DFT results

crystal & symmetry & method & result \\
\hline
potassium sodium chromium sulfide KNaCr2S4 & Imma & DFT-PBE & maximum atomic magnetic moment μ_max 2.89 μ_B; magnetization 0.46 T; energy advantage of parallel spin alignment over the best alternative arrangement 26 meV per magnetic atom \\
sodium copper ruthenium oxide NaCuRu2O6 & C2/m & r2SCAN+rVV10 & maximum atomic magnetic moment μ_max 0.62 μ_B; magnetization 0.00 T; absolute value of the spin polarization at E_F 0.0 %; energy advantage of parallel spin alignment over the best alternative arrangement -13 meV per magnetic atom \\